First-principles data

Br-terminated Si(100)-(2×1) (one Br per dimer atom), one impact of a neutral 25 eV Ar atom, incident along the normal, aimed at a point 0.1 Å from the highest atom, which is Br, on a line that passes 0.10 Å from Br 2.1 Å above the top and 0.70 Å from Si at the top, slab at 0 K, depths below the host's highest atom, negative above it / r2SCAN molecular dynamics (remark: one trajectory, not a mean) / gain in potential energy (at 1.2 fs): -0.01 eV / gain in potential energy (at 7.1 fs): 0.03 eV / gain in potential energy (at 13 fs): 0.69 eV / gain in potential energy (at 19.2 fs): 5.44 eV / gain in potential energy (at 26.8 fs): 17.85 eV / gain in potential energy (at 33.9 fs): 6.75 eV
bare Pt(111) surface, one impact of a neutral 14.3 eV Xe atom, 45° off-normal incidence, aimed along a line 1.69 Å from one top-layer Pt atom and 0.41 Å from another, substrate temperature 0 K, depths relative to the highest substrate atom, negative above it / r2SCAN molecular dynamics (remark: one trajectory, not a mean) / gain in potential energy (at 284.4 fs): 2.54 eV
bare W(100) surface, one impact of a neutral 8 eV He atom, target at 0 K, bombarded at normal incidence, line of incidence 0.70 Å from W in the surface plane and 1.57 Å from W 1.5 Å beneath it, depth zero at the highest host atom, negative on the vacuum side / r2SCAN molecular dynamics (remark: one trajectory, not a mean) / gain in potential energy (at 0.7 fs): 0.03 eV / gain in potential energy (at 4 fs): 0.10 eV / gain in potential energy (at 7.3 fs): 0.26 eV / gain in potential energy (at 10.7 fs): 1.28 eV / gain in potential energy (at 13.8 fs): 5.99 eV / gain in potential energy (at 15.9 fs): 3.87 eV
pristine (-111) facet of m-HfO2, one impact of a neutral 25 eV H atom, normally incident, aimed 0.80 Å from O at depth 1.2 Å and 1.59 Å from Hf at depth 1.2 Å, substrate temperature 0 K, depths relative to the highest substrate atom, negative above it / r2SCAN molecular dynamics (remark: one trajectory, not a mean) / gain in potential energy (at 0.1 fs): -0.05 eV / gain in potential energy (at 1 fs): -0.10 eV / gain in potential energy (at 1.9 fs): -0.13 eV / gain in potential energy (at 2.9 fs): 0.07 eV / gain in potential energy (at 3.8 fs): 1.00 eV / gain in potential energy (at 4.7 fs): 3.90 eV